Calculated properties

We ran PBEsol on cubic Fe4ZrMg [F-43m, No. 216] and found that its bulk elastic modulus is 161 GPa.